Calculated properties

- dissociation of adsorbed RuO$_3$ into adsorbed RuO$_2$ and O on Si-precovered Ru(0001) (15.7 Si atoms per nm²), cell cross-section 1.02 nm^2: harmonic transition-state theory on optB88-vdW//rev-vdW-DF2 (remark: the same calculation in rev-vdW-DF2 missed its lab check on clean surfaces' barriers; the surface itself rearranges; an adsorbed state may be short-lived; the barrier may be far too high, as the path may not begin at the reactant's lowest pose; the layer is metastable; only an estimate, as no saddle converged) decadic logarithm of the forward rate coefficient in s⁻¹ at 200 °C 7.0, decadic logarithm of the forward rate coefficient in s⁻¹ at 300 °C 8.1, decadic logarithm of the forward rate coefficient in s⁻¹ at 400 °C 8.9
- reaction MoCp(CO)2(NO)* → MoCp(CO)(NO)* + CO* on Mo(110) precovered with 1.1 (Cp) per nm², cell cross-section 1.75 nm^2: harmonic transition-state theory on rev-vdW-DF2 (remark: this method missed its lab check on clean surfaces' barriers; it may split as it lands; the barrier may be too high, as the path starts above the reactants' lowest state; may be too fast, as any rise to the separated fragments isn't counted) decadic logarithm of the forward rate coefficient in s⁻¹ at 200 °C 5.1, decadic logarithm of the forward rate coefficient in s⁻¹ at 300 °C 6.5, decadic logarithm of the forward rate coefficient in s⁻¹ at 400 °C 7.6